r2SCAN meta-GGA predicts that NaAgIn2Se4 in R-3m, No. 166 has a compression modulus of 52 GPa. HSE06 hybrid DFT predicts that Ca2LaGa3O8 in Pmc21, No. 26 has an atomic volume of 12.0 A^3/atom.